At the DFT-PBEsol level, an isolated Zn adatom on W(211) shows a closest W separation at the energetically most favourable adsorption site of 2.58 Å, a perpendicular height over the clean surface's highest atom, in the most favorable site of 1.25 Å, a Bader charge at the most stable site of -0.08 e and an absolute value of the Hirshfeld-projected spin moment on the adatom, most stable site of 0.00 μB.